First-principles data

At the rSCAN level, the (11-20) surface of Mg3SSe2 (space group P3m1) (4.1 Å film) shows a calculated lowest direct bandgap of 3.324 eV.

At the LDA level, a Cd1 Na1(010) slab (space group Pmmn, No. 59) (5.2 Å thick film) shows a specific surface energy of 0.51 J/m2.

At the LDA level, Co1 Cu1 O8 Rh4 (space group F-43m, No. 216) (remark: doubtful) shows a near-Fermi-level density of states (DOS, window half-width ≈ 0.4 eV) of 0.523 states/eV per atom and a near-EF spin polarization of -33.93 %.

At the PBEsol level, a neutral N vacancy (V_N) (site 7 of 8) in ordered Ge0.5Si2.5N4 (space group Pm, No. 6) (supercell size: 28 atoms) (remark: doubtful) shows a net spin magnetisation per cell of 0.457 μB and a max. atomic spin moment ms of 0.073 μB.